Computed values

amorphous InGaZnO4 (cooled at 270 K/ps), H atom (neighbours Zn at 1.74 Å (which has 3 O), In at 1.91 Å (5 O); nearest O at 2.85 and 2.86 Å) at an O vacancy holding one H (charge 0; as H on metal; the missing O was bonded to 2 In and 2 Zn; nearest metals Zn at 1.9 Å, In at 2.0 Å, In at 2.5 Å, Zn at 2.8 Å and In at 3.5 Å) by HSE06 on r²SCAN geometries (remark: a learned potential made the glass; this form is never the stable one in HSE06) -> site-projected s spin magnetisation (PAW sphere) 0.006 electrons
amorphous In-Ga-Zn oxide (In:Ga:Zn = 4:2:3), Ga atom (neighbours O at 1.80, 1.83 and 1.93 Å; nearest metal Zn at 2.78 Å; 1.67 Å from the defect) with the most spin in its sphere at an O vacancy (charge +1; the missing O was bonded to 1 In, 1 Ga and 2 Zn; nearest metals Ga at 1.7 Å, Zn at 2.1 Å, Zn at 2.2 Å, In at 2.4 Å and Zn at 3.5 Å) by r2SCAN meta-GGA (remark: a learned potential made the glass; this form is never the stable one in HSE06) -> site-projected s spin magnetisation (PAW sphere) 0.090 electrons, p-projected spin density integrated over the atomic PAW sphere 0.103 electrons, d-orbital spin population in the atom's PAW sphere 0.008 electrons
a-In–Ga–Zn–O with cation ratio In:Ga:Zn = 1:3:6, O atom (neighbours Ga at 1.81 Å (which has 3 O), Ga at 1.86 Å (5 O), Zn at 2.00 Å (4 O); 3.15 Å from the defect) at an O vacancy (charge +1; the missing O was bonded to 2 Ga and 1 Zn; nearest metals Ga at 1.6 Å, Ga at 1.8 Å, Zn at 2.5 Å, Ga at 3.4 Å and Zn at 3.5 Å) by LAK on r²SCAN geometries (remark: a learned potential made the glass; this form is never the stable one in HSE06) -> site-projected s spin magnetisation (PAW sphere) 0.002 electrons, p-projected spin density integrated over the atomic PAW sphere 0.063 electrons
non-crystalline Ga2O3, H atom (neighbours Ga at 1.64 Å (which has 3 O), Ga at 2.05 Å (3 O); nearest O at 2.56 and 2.73 Å) at an O vacancy holding one H (charge 0; as H on metal; the missing O was bonded to 3 Ga; nearest metals Ga at 1.8 Å, Ga at 2.2 Å, Ga at 2.2 Å, Ga at 3.0 Å and Ga at 3.2 Å) by HSE06 on r²SCAN geometries (remark: a learned potential made the glass; this form is never the stable one in HSE06) -> site-projected s spin magnetisation (PAW sphere) -0.001 electrons
amorphous GaZnO_x (Ga/Zn = 1/1), O atom (neighbours Ga at 1.87 Å (which has 4 O), Ga at 1.89 Å (3 O), Zn at 2.01 Å (5 O); 3.03 Å from the defect) at an O vacancy holding one H (charge 0; as H on metal; the missing O was bonded to 1 Ga and 3 Zn; nearest metals Zn at 1.7 Å, Zn at 2.0 Å, Ga at 2.2 Å, Zn at 2.7 Å and Ga at 3.3 Å) by HSE06 on r²SCAN geometries (remark: a learned potential made the glass; this form is never the stable one in HSE06) -> site-projected s spin magnetisation (PAW sphere) 0.012 electrons, p-projected spin density integrated over the atomic PAW sphere 0.114 electrons
a-In–Ga–Zn–O with cation ratio In:Ga:Zn = 2:3:1, H atom (neighbours Ga at 1.63 Å (which has 3 O), In at 2.07 Å (4 O); nearest O at 2.61 and 2.69 Å) at an O vacancy holding one H (charge 0; as H on metal; the missing O was bonded to 1 In and 2 Ga; nearest metals Ga at 1.9 Å, In at 1.9 Å, Ga at 2.1 Å, Ga at 3.1 Å and Ga at 3.6 Å) by LAK on r²SCAN geometries (remark: a learned potential made the glass; this form is never the stable one in HSE06) -> site-projected s spin magnetisation (PAW sphere) 0.020 electrons
amorphous In-Ga-Zn oxide (In:Ga:Zn = 1:1:2), O atom (neighbours Ga at 1.83 Å (which has 3 O), Zn at 2.01 Å (4 O), In at 2.23 Å (6 O), Zn at 2.50 Å (5 O); 2.92 Å from the defect) at an O vacancy (charge +1; the missing O was bonded to 1 Ga and 2 Zn; nearest metals Ga at 1.9 Å, Zn at 2.1 Å, Zn at 2.5 Å, Zn at 3.2 Å and Ga at 3.3 Å) by LAK on r²SCAN geometries (remark: a learned potential made the glass; this form is never the stable one in HSE06) -> site-projected s spin magnetisation (PAW sphere) 0.005 electrons, p-projected spin density integrated over the atomic PAW sphere 0.053 electrons
amorphous GaZnO_x (Ga/Zn = 1/2), O atom (neighbours Ga at 1.87 Å (which has 4 O), Ga at 1.88 Å (4 O), Ga at 1.99 Å (4 O); 2.62 Å from the defect) at an O vacancy (charge +1; the missing O was bonded to 1 Ga and 2 Zn; nearest metals Ga at 1.8 Å, Zn at 2.1 Å, Zn at 2.3 Å, Zn at 3.2 Å and Ga at 3.4 Å) by HSE06 on r²SCAN geometries (remark: a learned potential made the glass; it may ionize in a larger cell; this form is never the stable one in HSE06) -> site-projected s spin magnetisation (PAW sphere) 0.014 electrons, p-projected spin density integrated over the atomic PAW sphere 0.048 electrons
amorphous In-Zn oxide (In:Zn = 1:1), In atom (neighbours O at 2.06, 2.08, 2.15, 2.31 and 2.35 Å; nearest metal Zn at 2.94 Å; 5.23 Å from the defect) at an O vacancy (charge +1; the missing O was bonded to 2 In and 3 Zn; nearest metals Zn at 1.9 Å, In at 2.2 Å, Zn at 2.4 Å, Zn at 2.6 Å and In at 2.6 Å) by LAK on r²SCAN geometries (remark: a learned potential made the glass; it may ionize in a larger cell; this form is never the stable one in HSE06) -> site-projected s spin magnetisation (PAW sphere) 0.002 electrons, p-projected spin density integrated over the atomic PAW sphere 0.001 electrons, d-orbital spin population in the atom's PAW sphere 0.000 electrons